TASK run on cubic KNaCdSn intermetallic (F4̄3m) finished: density of states within about 0.2 eV of the Fermi level = 0.012 states/eV per atom
r²SCAN run on cubic MgYAuGa intermetallic (F4̄3m), ε_[110] = +1%, uniaxial (remark: doubtful) finished: density of states within about 0.2 eV of the Fermi level = 0.319 states/eV per atom, mean Fermi velocity = 8.827 10⁵ m/s
HSE06 run on cubic RhPdCuAl intermetallic (F4̄3m), (111)-plane biaxial strain: +2% finished: density of states within about 0.2 eV of the Fermi level = 0.160 states/eV per atom, mean Fermi velocity = 10.04 10⁵ m/s, energy relative to the unstrained cell = 10.63 meV/atom, mean in-plane stress, positive in tension = 6.352 GPa
LDA run on YZrF6 (Fm-3m), on the lattice of ScZrF6 finished: density of states within about 0.2 eV of the Fermi level = 0.559 states/eV per atom